- YAuAl (space group Pnma), r2SCAN structure, axes b < a < c: PBEsol + Boltzmann transport with a constant mean free path (remark: the same calculation in r2SCAN missed its lab check; a component's sign depends on the scattering that is assumed; so anisotropic that a polycrystal's value can lie far from the mean) weak-field ordinary Hall coefficient at 295 K with the magnetic field along the a axis 3.69 ×10⁻¹⁰ m³/C, ordinary Hall coefficient R_0 at 295 K in a weak field parallel to b (negative for electron-like carriers) -0.665 ×10⁻¹⁰ m³/C, ordinary Hall resistivity per unit field ρ_H/B at 295 K for weak B along c (negative for electron-like conduction) 1.47 ×10⁻¹⁰ m³/C, orientation-averaged normal Hall coefficient at 295 K (low field, negative for n-type conduction) 1.50 ×10⁻¹⁰ m³/C